Computed values

## diffusion of fluorine along a Σ7 (321)[1̄11] symmetrical tilt grain boundary in face-centered cubic rhodium
RPBE results
remark: the same calculation in r2SCAN missed its lab check
activation energy for migration of the F–vacancy pair on Rh sites along [1̄11]: 1.32 eV
activation energy for migration of the F–vacancy pair on Rh sites along [14̄5]: 1.40 eV
F interstitial migration barrier along [1̄11]: 0.52 eV
F interstitial migration barrier along [14̄5]: 1.08 eV